First-principles data

r²SCAN+rVV10 gives the etch step (*Ge)2(*SiH)SiF + HF(g) → (*Ge)(*SiH)SiF2 + *GeH (HF breaking the Si-Ge back bond; Ge in place of two of the site's Si neighbours) on dimer-reconstructed Si(100)-(2×1) surface with each dimer atom capped by one H (cell area 1.18 nm²) a ZPE(TS) − ZPE(adsorbed state) of -0.11 eV, a ZPE(TS) − ZPE(separated reactants) of -0.04 eV, a zero-point correction to the adsorption energy before reaction of 0.07 eV and a difference in zero-point vibrational energy between the product and the separated reactants of 0.01 eV. r²SCAN+rVV10 predicts that the etch step (*O)3Si(NH2) + HF(g) → (*O)2SiF(NH2) + *OH (HF breaking the Si-O back bond) on (101) surface of α-cristobalite SiO<sub>2</sub> with a single-silanol density of 4.9 nm⁻² (in-plane cell area of 1.63 nm²) has a ΔE<sub>ZPE</sub>, adsorbed reactant to TS of -0.03 eV, a ZPE correction to E<sub>TS</sub> (referenced to the separated reactants) of 0.04 eV, a ZPE correction to the reactant adsorption energy of 0.07 eV and a zero-point energy difference, product minus isolated reactants of 0.12 eV.